DFT results

Task: estimate the rev-vdW-DF2 result for CHCN adsorbed on Co/Si-terminated CoSi2(110).
Answer: intramolecular C–N bond length of the adsorbed species 1.22 angstrom

Task: estimate the DD-RSH-CAM result for Nb incorporated on the Mg sublattice (Nb(Mg)) in magnesium aluminate spinel.
Answer: d_min(Nb–O), q = 0 2.01 angstrom, off-centre displacement of the Nb atom at charge 0 0.28 angstrom, d_min(Nb–O), q = -1 1.99 angstrom, off-centre displacement of the Nb atom at charge -1 0.30 angstrom, d_min(Nb–O), q = -2 1.99 angstrom and off-centre displacement of the Nb atom at charge -2 0.43 angstrom

Task: estimate the RPBE//rev-vdW-DF2 result for the reaction Mo(NH3)(PF3)5* → Mo(NH3)(PF3)4* + PF3* on Mo/N-terminated β-Mo2N(001) (remark: a lower path, on which other bonds change too, may exist; only an estimate, as no saddle converged).
Answer: E_TS − E_IS, with the adsorbed reactant as initial state 1.17 eV

Q: What does r2SCAN give for substitutional O neighboring substitutional Mg (O(C)–Mg(C)) in carbon (C) in Fd-3m, cubic (in its lowest form at each charge)?
A: The (-1/-2) CTL above the VBM is 3.45 eV, the rate of change with pressure of E_T − E_V for the (-1/-2) level is 1 meV/GPa and the linear pressure coefficient of E_CBM − ε(-1/-2) is 4 meV/GPa.

Q: What does harmonic transition-state theory on rev-vdW-DF2 give for the reaction Si3H8* + Br* → SiH3SiH2SiH2* + HBr* on Si-terminated tetragonal WSi2(112) precovered with 6.4 Br per nm² (1.24 nm² cell) (remark: this method missed its lab check on clean surfaces' barriers; the surface itself rearranges; the layer rearranges into a higher form than its reference, and a lower one may exist; the layer has a lower arrangement that the search missed; the barrier may be too high, as the path starts above the reactants' lowest state)?
A: The log10 of the site-normalized forward rate constant in s⁻¹ at unit coverages, 200 °C is -11.8, the log10 of the site-normalized forward rate constant in s⁻¹ at unit coverages, 300 °C is -7.7 and the log10 of the site-normalized forward rate constant in s⁻¹ at unit coverages, 400 °C is -4.9.

Task: estimate the r²SCAN ΔSCF result for a Ga atom (neighbours O at 1.84, 1.84 and 1.85 Å; H at 1.62 Å; nearest metal Ga at 3.11 Å; 1.62 Å from the defect) at an O vacancy holding one H (charge +1; as H on metal; the missing O was bonded to 1 In and 2 Ga; nearest metals Ga at 1.8 Å, In at 2.2 Å, Ga at 2.5 Å, Ga at 3.4 Å and Ga at 3.8 Å) in amorphous phase of In-Ga-Zn-O with 2:3:1 cation stoichiometry (remark: not checked against measurements; a learned potential made the glass; without the cell's charged background, about 0.2 eV higher per unit of positive charge).
Answer: Ga 2p core-level shift (CLS) from the mean Ga binding energy in the pristine film -0.16 eV

Task: estimate the r²SCAN+rVV10//rev-vdW-DF2 result for Hf(CH₃O)* + H* → Hf* + CH₃OH* on Hf/N-terminated HfN(100) (remark: this method puts whole depositions too far uphill).
Answer: reaction energy at infinite separation of the adsorbed species 2.49 eV

Q: What does r2SCAN give for Sb incorporated on the La sublattice (Sb(La)) in cubic lanthanum oxide in Ia-3, cubic (on the 8a site with 6 O neighbours at a mean 2.45 Å)?
A: The d_min(Sb–O), q = +2 is 2.05 angstrom, the off-centre displacement of the Sb atom at charge +2 is 0.01 angstrom, the d_min(Sb–O), q = 0 is 2.05 angstrom, the off-centre displacement of the Sb atom at charge 0 is 0.32 angstrom, the d_min(Sb–O), q = -2 is 2.28 angstrom and the off-centre displacement of the Sb atom at charge -2 is 0.90 angstrom.

Task: estimate the r²SCAN ΔSCF on r²SCAN+rVV10 geometries result for a C atom (bonded to O and Co, and to 2 Ru of the surface) of intact adsorbed Co(CO)3(NO) on bare Ru(0001) (coverage 0.99 per nm²) (remark: its lab check passed, but had no case like this; partly dissociated, with a bond stretched by over 18%).
Answer: E_B(C 1s) (E_F = 0, calibrated to one experimental line) 285.40 eV

Q: What does r²SCAN+rVV10 give for the reaction 1/2 F2(g) → F(surface) on initially clean, unterminated 4H-SiC(11-20) after adsorbing 3.7 nm⁻² of F (1.07 nm² cell) (remark: this method missed its lab check on metals)?
A: The coverage-averaged reaction energy, 0 → this coverage is -4.77 eV and the mean differential reaction energy over the coverage step from 1.9 per nm² to this coverage is -4.75 eV.

Q: What does B3LYP-D4/C-PCM give for the first transition state in the aqueous cleavage of the Si-N bond of SiCl(OH)2-NHSiH3 (a cluster model of nitride with leftover Cl) by H2F3⁻ (3 further explicit waters, etchant at 1 mol/L, associative path; at this point: Si-F forms and H transfer)?
A: The Si–N distance to the leaving group is 1.702 angstrom, the magnitude of the imaginary frequency ν‡ is 169 1/cm, the incipient Si–F bond length is 2.300 angstrom and the angle between the forming bond and the leaving-group bond is 79 deg.

Task: estimate the ωB97M-V//ωB97X-D3(BJ) result for the gas-phase reaction InH₂(CH₃) + H₂ → InH₃ + CH₄.
Answer: Eckart-barrier tunneling enhancement factor at the highest saddle point at 100 °C 12, Eckart-barrier tunneling enhancement factor at the highest saddle point at 200 °C 3.5, Eckart-barrier tunneling enhancement factor at the highest saddle point at 300 °C 2.2 and Eckart-barrier tunneling enhancement factor at the highest saddle point at 400 °C 1.7